compound	system	method	remark	energy of the transition state less that on the clean surface, both relative to the gas [eV]
H abstraction from NH3* forming NH2* and H* on Rh(111) functionalized with 1.3 acac per nm²	1.57 nm² cell, acac: acetylacetonate	rev-vdW-DF2	this method missed its lab check on clean surfaces' barriers; the clean surface's cell may differ in width	-0.10
reaction Ru(EtCp)(dmpd)* → Ru(dmpd)* + (EtCp)* on Ru(0001) precovered with 3.8 NH per nm²	1.59 nm² cell, dmpd: 2,4-dimethylpentadienyl	rev-vdW-DF2	this method missed its lab check on clean surfaces' barriers; the saddle is mainly another motion than the bond's breaking; the clean surface's value is doubtful	0.80
Mo–I bond scission in MoI* to give Mo* and I* on O-modified Mo(110) (8.0 O adatoms per nm²)	1.12 nm² of surface per periodic cell	rev-vdW-DF2	this method missed its lab check on clean surfaces' barriers; the barrier may be too high, as the path starts above the reactants' lowest state; the layer rearranges into a higher form than its reference, and a lower one may exist	1.71
reaction Ir(acac)(CO)2* → Ir(CH3C(O)CC(CH3)O)(CO)2* + H* on Ir(111) precovered with 5.6 CO per nm²	1.61 nm² cell, acac: acetylacetonate	r2SCAN+rVV10//rev-vdW-DF2	the same calculation in rev-vdW-DF2 missed its lab check on clean surfaces' barriers; the clean surface's cell may differ in width	0.94